Calculated properties

Q: What does PBE+D3(BJ) give for a two-dimensional crystal of Mo4Se5S3 in Cm, monoclinic (1-layer-thick film) (remark: doubtful)?
A: The conduction band minimum below the vacuum level is 3.79 eV.

Q: What does vdW-DF give for Sc3InAlN5(010) surface in Imm2, orthorhombic (d_slab = 9.0 Å)?
A: The conduction band minimum below the vacuum level is 2.91 eV.

Task: estimate the r2SCAN result for SnGeSTe(11-20) surface in R3m, rhombohedral (d_slab = 4.2 Å).
Answer: conduction band minimum below the vacuum level 3.78 eV

Task: estimate the rVV10 result for a two-dimensional crystal of GeCr2SiTe6 in R3, rhombohedral (2-layer slab).
Answer: conduction band minimum below the vacuum level 4.72 eV

Task: estimate the PBEsol result for a two-dimensional crystal of HfSn2S5Se (remark: doubtful).
Answer: conduction band minimum below the vacuum level 5.53 eV

Task: estimate the PBE result for a two-dimensional crystal of BiSbSeTe2 in P2_1/m, monoclinic (2-layer slab).
Answer: conduction band minimum below the vacuum level 4.50 eV

Q: What does PBE give for ferroelectric LiTaO3(11-20) surface in R3c, rhombohedral (d_slab = 10.3 Å)?
A: The conduction band minimum below the vacuum level is 3.31 eV.

Task: estimate the PBE+rVV10L result for the (001) surface of rock-salt TlBr in Fm-3m (10.2 Å film).
Answer: conduction band minimum below the vacuum level 2.97 eV